{"compound": "Bi1 Ga2 O6 Y1", "space_group": "#146", "method": "PBEsol", "remark": "doubtful: it includes the strain energy of another functional's geometry", "energy of mixing from BiGaO3 and YGaO3 in the R3c structure [meV/atom]": 9.500}